First-principles data

With GLLB-SC, we obtain for AsInTeZn (R3m) a theoretical band gap in GLLB-SC of 0.72 eV.
With GLLB-SC, we obtain for P2Se6TlY (P2_1) a theoretical band gap in GLLB-SC of 2.72 eV.